First-principles data

Crystal	Space group	Case	Theory	Remark	Result
amorphous phase of In-Ga-Zn-O with 4:1:1 cation stoichiometry	-	O atom (bonded to 2 In and 1 Ga at 1.83 to 2.17 Å), melt-quench model no. 4, without defects	r2SCAN	such values missed their lab check; a learned potential made the glass	¹⁷O C_Q 4.78 MHz; electric-field-gradient (EFG) asymmetry η 0.67
clean TiN(100) slab versus an a-Si<sub>3</sub>N<sub>4</sub> slab with mixed termination (4.3 NH<sub>2</sub> + 4.3 NH per nm²)	-	initial uptake of tricarbonyl(2,3-dimethylbutadiene)ruthenium after the inhibitor acetic acid (100 Pa; a full layer wherever it stays), under 10 Pa of precursor	transition-state theory on optB88-vdW//r2SCAN+rVV10 (no better than guessing on published processes)	r2SCAN+rVV10 missed its lab check on sticking probabilities; first steps on ideal surfaces, not a film's selectivity; one patch of a glass that a learned potential made; the slab has a lower form; this approach missed its lab check on selectivity; uptake on Si3N4 may be too low; uptake on TiN(100) may be too low	decimal log of the ratio of uptake rates on TiN(100) and on Si<sub>3</sub>N<sub>4</sub> at 150 °C -22.2; decimal log of the ratio of uptake rates on TiN(100) and on Si<sub>3</sub>N<sub>4</sub> at 250 °C -17.8; decimal log of the ratio of uptake rates on TiN(100) and on Si<sub>3</sub>N<sub>4</sub> at 350 °C -14.1
cubic ScAl<sub>3</sub>	Pm-3m	I<sub>i</sub> diffusion, at rest I takes a site of Al and pushes that atom out, under 1 bar each of HI and H2, as if the solution stayed dilute and no compound formed	RPBE + harmonic transition-state theory on rescaled r2SCAN geometries and vibrations	not checked against measurements; the small cell strains the interstitial, raising its energy; the small cell strains the saddle, raising its energy	log₁₀ of the permeability Φ (atoms m⁻¹ s⁻¹) at 100 °C -73.2; log₁₀ of the permeability Φ (atoms m⁻¹ s⁻¹) at 400 °C -33.0; log₁₀ of the permeability Φ (atoms m⁻¹ s⁻¹) at 800 °C -14.3
NH<sub>2</sub>/NH-terminated amorphous Si<sub>3</sub>N<sub>4</sub> (4.3 NH<sub>2</sub>/nm², 4.3 NH/nm²)	-	bis(cyclopentadienyl)dihydridomolybdenum adsorbed on a full inhibitor layer of acetylacetone (enol) (bound by Hacac + NH2* → C5H7O2* + NH3; 3.4 per nm²), less one molecule per cell,, 1.16 nm² surface unit cell	transition-state theory on optB88-vdW//r2SCAN+rVV10	not checked against measurements; one patch of a glass that a learned potential made; the slab has a lower form; with estimated vibrations	k<sub>B</sub> T² d ln k<sub>des</sub>/dT for molecular desorption at 250 °C 0.81 eV; decadic logarithm of the molecular desorption rate constant in s⁻¹ at 150 °C 7.3; decadic logarithm of the molecular desorption rate constant in s⁻¹ at 250 °C 9.2; decadic logarithm of the molecular desorption rate constant in s⁻¹ at 350 °C 10.4
Cl-terminated m-HfO<sub>2</sub>(-111) (9.2 Cl nm⁻²)	-	ligand transfer Cl* + Sn(acac)2 → acac* + SnCl(acac), which hands acac to a top Hf atom (originally bonded to 4 O and 3 Cl), surface unit cell of 1.31 nm²	RPBE//r2SCAN+rVV10	not checked against measurements; a far lower form of the product probably exists; includes the strain of a crowded layer	overall reaction energy, separated reactants to separated products 0.34 eV; reaction energy from the separated reactants to the adsorbed products, before desorption 0.60 eV; product desorption energy -0.26 eV
monoclinic Ga<sub>2</sub>O<sub>3</sub>	-	-	PBEsol (partly with r2SCAN force constants) + 3- and 4-phonon and isotope scattering	not checked against measurements; the longest shear waves are probably too slow	average phonon scattering rate at 1 THz and 300 K 17 ns⁻¹
the Si-terminated fluorite NiSi2(111) / 8 F atoms per nm² / Si-terminated fluorite NiSi2(111) junction	-	listed from the bottom up, close-packed rows parallel, the two leads twinned	r2SCAN	an idealized interface; a lower structure may exist	net charge per unit area of the F from Bader analysis -7.1 e/nm²
Zn-doped rutile TiO<sub>2</sub> with 2 Zn replacing Ti and 2 O vacancies per 8 formula units	-	stress-free P1 phase, most stable arrangement tested, ideal rutile frame with a ≤ b, single-domain state at fixed strain and 0 K	LDA	the same calculation in r2SCAN+rVV10 missed its lab check; the rutile cell is probably only metastable; the cell is polar, so this may be a frozen ferroelectric's response; undoped rutile TiO2 comes out much too soft	lowest principal static dielectric constant 23.5; intermediate principal value of the static permittivity tensor 33.8; static dielectric constant ε<sub>s</sub> (largest principal component) 35.4
the reaction cyclo[CCCHCHCHCH]* → cyclo[CCCCHCHCH]* + H* on Ir(111)	-	-	r2SCAN+rVV10//rev-vdW-DF2	not checked against measurements	ΔE<sub>r</sub> (each adsorbed species calculated separately) 0.60 eV
free-standing SnO<sub>2</sub>(101) thin film (rutile, P42/mnm, 6 cation layers)	-	surface substitution 3 O → 2 N, coverage 1 per 27 Å² on each side	r2SCAN+rVV10	not checked against measurements	mean cation–anion bond length in cation layer 1 (numbered from the surface, average of the two faces) 2.058 angstrom; mean cation–anion bond length in cation layer 2 (numbered from the surface, average of the two faces) 2.092 angstrom; mean cation–anion bond length in cation layer 3 (numbered from the surface, average of the two faces) 2.061 angstrom
gaseous tris(acetylacetonato)iridium (Ir(acac)3)	-	C atom (bonded to 3 H and C; one of 6 alike), isolated molecule	r2SCAN on r2SCAN+rVV10 geometries	-	C Bader charge (ground state) 0.05 e; final-state partial charge on C from Bader analysis, including the charge of the core hole -1.12 e
appearance of F⁺ from gaseous SnFBr under electron impact (co-products: SnBr + 2 e⁻)	-	-	ωB97M-V//ωB97X-D3(BJ)	not checked against measurements	thermochemical threshold at 0 K 22.45 eV